Simulation summary

## K2O2Pd [Cmc2_1, #36]
MACE-MPA-0 (machine-learned potential) results
mean atomic volume: 17.5 Å³/atom

## Ca6OSSi2 [C2/m, #12]
GGA-PBEsol results
mean atomic volume: 23.6 Å³/atom

## CaMgSe2 [Cmcm]
GGA-PBEsol results
mean atomic volume: 24.9 Å³/atom

## YNi3Cu2 [P6/mmm], +0.75% biaxial strain in the (0001) plane
HSE results
remark: without LO-TO splitting
highest Γ-point phonon frequency: 301 1/cm

## Mg2S4TeZn3 [R3m, #160], -1.5% biaxial strain parallel to (0001)
GGA-PBEsol results
mean atomic volume: 21.8 Å³/atom

## AgCaGeSi2 [I4mm, #107]
MS2 results
density of states N(E) averaged over approximately E_F ± 0.2 eV: 0.222 states/eV per atom

## SrLaAsS [R3m], +1.8% shear strain between [11-20] and [0001]
r²SCAN results
remark: without LO-TO splitting
highest Γ-point phonon frequency: 211 1/cm

## SbV6Zn [Pm-3, #200]
PET-OMat-S (machine-learned potential) results
min. optical phonon freq. at Γ (imag. as negative): 90.24 1/cm